{"compound": "3C-SiC", "system": "F substitutional on C (F_C), q = +1, F relaxed off-site, no electron–phonon scattering, defect density 1e20 cm⁻³", "method": "r2SCAN + T-matrix and Boltzmann transport", "remark": "this method missed its lab check on dopants that give free carriers; the defect's scattering is probably a little low; may not be converged in the phonon mesh; its structure depends on the supercell's size", "phonon thermal conductivity kph at room temperature for a Casimir length of 20 nm [W m-1 K-1]": 28.3, "phonon thermal conductivity kph at room temperature for a Casimir length of 100 nm [W m-1 K-1]": 57.1, "phonon thermal conductivity kph at room temperature for a Casimir length of 1000 nm [W m-1 K-1]": 91.8}